1. perfect face-centred cubic Cu, tension normal to (221) at 0 K, lateral lattice fixed, no shear, smallest cell so no slip is possible, tensile stress positive: DFT (PBEsol) tensile stress at 0% strain 0.1 GPa, tensile stress at 3% strain 7.0 GPa, tensile stress at 6% strain 12.4 GPa, tensile stress at 9% strain 16.7 GPa, tensile stress at 12% strain 19.9 GPa, tensile stress at 15% strain 21.9 GPa
2. perfect face-centred cubic Au, tension normal to (111) at 0 K, lateral lattice fixed, no shear, smallest cell so no slip is possible, tensile stress positive: DFT (PBEsol) tensile stress at 18% strain 16.0 GPa, tensile stress at 18.75% strain 15.9 GPa, tensile stress at 19.5% strain 15.7 GPa, tensile stress at 21% strain 15.3 GPa, tensile stress at 24% strain 13.8 GPa, tensile stress at 27% strain 11.7 GPa
3. Th in place of Ir at a Σ5 symmetric tilt grain boundary in FCC Ir (boundary plane (310), tilt axis [001]), 1 Th atom per 0.23 nm² of GB, loaded normal to the GB at 0 K, lateral dimensions fixed, 44-site bicrystal, minimum width 3.9 Å, GB spacing 14 Å, strain relative to the clean bicrystal length, tension positive: DFT (PBEsol) (remark: not fully relaxed) tensile stress at 13.5% strain 17.4 GPa, tensile stress at 15% strain 16.9 GPa, tensile stress at 18% strain 17.4 GPa, tensile stress at 21% strain 16.6 GPa
4. Bi occupying Al lattice sites at the Σ7 (321)[-111] symmetric tilt grain boundary in fcc Al, areal density of 1 Bi per 0.30 nm² of interface, extension normal to the interface at 0 K, in-plane cell vectors frozen, 52-site bicrystal, minimum width 4.9 Å, interfaces 14 Å apart, strain relative to the Bi-free bicrystal length, tensile stress positive: DFT (PBEsol) (remark: not fully relaxed; a rearranged structure's, as it has already given way in part) tensile stress at 30% strain 5.5 GPa, tensile stress at 33% strain 5.6 GPa